First-principles data

| crystal | symmetry | theory | result |
|---|---|---|---|
| YScH2Br4 | Pm, #6 | DFT-HSE06 | calculated least direct gap 3.96 eV |
| GeNCl | Pca2_1, #29 | r²SCAN+D4 | energy of formation -0.61 eV/atom |
| Ho2Al7 | C2/m, #12 | DFT-PBE | bulk modulus 77 GPa |
| Ti2Ge3B2O13 | C2 | DFT-PBE | net moment 0.00 μB/atom |
| GdZnBr4Cl | P4/n, #85 | DFT-r2SCAN | volume 30.9 Å³/atom |
| Fe4RuRh3 | P4/mmm, #123 | DFT-r2SCAN | net moment 2.26 μB/atom |
| Li2SnSiSe4 | I-42m, #121 | r²SCAN+rVV10 | volume 22.6 Å³/atom |
| TaCoC | Pnma, #62 | DFT-r2SCAN | bulk modulus 285 GPa |
| CrSbS3 | Pnma | DFT-r2SCAN | density 4.29 g/cm³; energy above competing phases -19 meV/atom; cohesive energy 3.67 eV/atom |
| FeGaO(PO4) | C2/m | DFT-r2SCAN | shear modulus 43 GPa; Young's modulus 110 GPa |
| Nd2Sn3Sb5 | I4/mmm | r²SCAN+rVV10 | volume 30.7 Å³/atom |
| Mg5O3(TeO3)2 | R32, #155 | r²SCAN+rVV10 | calculated band gap 2.51 eV |
| SrOs2P2 | I4/mmm, #139 | DFT-r2SCAN | bulk modulus 103 GPa |
| LaFeSi2 | Cmcm, #63 | DFT-r2SCAN | largest atomic moment 2.28 μB; magnetisation 0.00 T; size of the spin polarisation at Fermi level 0.0 %; lead of parallel spins over the best other order -22 meV per magnetic atom |
| Co9Ni4H3 | R-3m, #166 | DFT-r2SCAN | density 8.76 g/cm³; energy above competing phases 50 meV/atom; cohesive energy 4.23 eV/atom; states at Fermi level 0.71 per eV per atom |
| RbV2NS2 | P4/mmm, #123 | r²SCAN+rVV10 | density 4.07 g/cm³; cohesive energy 4.95 eV/atom; states at Fermi level 0.355 per eV per atom |